DFT results

the reaction RhCl(CO)2* → RhCl(CO)* + CO* on Si-terminated MnP-type RhSi(011) (axes b < a < c) precovered with 3.8 N(CH3)2 per nm², 1.58 nm² cell | rev-vdW-DF2 | length of the breaking Rh-C bond in the transition state 3.38 Å | modulus of the imaginary harmonic frequency of the transition structure on a rigid slab 101 cm^-1 | net QTAIM charge on the adsorbate in the transition state -1.44 e | zero-point energy contribution to the forward activation barrier -0.03 eV
reaction Rh(cod)(Cp)* → Rh(Cp)* + cod* on Rh(100), cod: 1,5-cyclooctadiene | rev-vdW-DF2 (remark: a much lower path may exist; DFT didn't follow the whole path) | length of the breaking Rh-C bond in the transition state 3.03 Å | modulus of the imaginary harmonic frequency of the transition structure on a rigid slab 44 cm^-1 | net QTAIM charge on the adsorbate in the transition state -0.19 e | zero-point energy contribution to the forward activation barrier -0.16 eV